{"formula": "Si–vacancy complex (vacancy on an adjacent fourfold site) in 5 nm of HfO2 atop 3.2 nm of SiO2", "xc": "HSE06 defect levels and relaxation energies in a Poisson and trap-rate device model", "program/erase window [V]": 4.33, "base-10 logarithm of the retention time t_ret in s": 8.34, "log10 of the erase time in seconds": 0.356}